## N(CH3)2 adsorbed on Si-terminated C54-TiSi2(111) precovered with 8.8 Si per nm², 1.36 nm² cell
RPBE//rev-vdW-DF2 results
remark: the same calculation in rev-vdW-DF2 missed its lab check on clean surfaces
E_f [CH4(g)/NH3(g)/H2(g) reference]: 2.07 eV
ΔE_ads relative to the clean surface (positive = weaker adsorption): -0.04 eV